When tetragonal titanium diantimonide (I4/mcm) is calculated with r2SCAN + SOC (remark: The undoped crystal's own electrons and holes change the coefficient by 10 μV/K or more up to 10²¹ per cm³ at 300 K, up to 10²¹ at 600 K and up to 10²¹ at 900 K, and the second set's often at heavier doping and lower temperature too. Those values, of which some even have their sign reversed, hang on the overlap, and on giving electrons and holes the same relaxation time. HSE06 gives these bands no gap), the undoped Seebeck coefficient at room temperature is -22 uV/K, the undoped Seebeck coefficient at 600 K is -27 uV/K and the undoped Seebeck coefficient at 900 K is -14 uV/K.

When monoclinic Sr3ZnCoO6 (C2/c) (T = 300 K) is calculated with r2SCAN+U, the third- to second-order force ratio F3/F2 in percent at classical thermal displacements is 14, the percent of heat-carrying phonon scattering due to four-phonon processes is 7 and the wave-like tunneling share of κL in percent is 14.

When gamma′-trinickel aluminide (T = 300 K) is calculated with DFT (r2SCAN), the 50% thermal conductivity accumulation frequency is 122 cm⁻¹ and the 90% thermal conductivity accumulation frequency is 221 cm⁻¹.

We ran r2SCAN+U on triclinic Mg7NiSi4O16 (P-1) and found that its mean vibrational wavenumber of the Mg sublattice is 324 cm⁻¹, its mean vibrational wavenumber of the Ni sublattice is 227 cm⁻¹, its mean vibrational wavenumber of the Si sublattice is 594 cm⁻¹ and its mean vibrational wavenumber of the O sublattice is 508 cm⁻¹.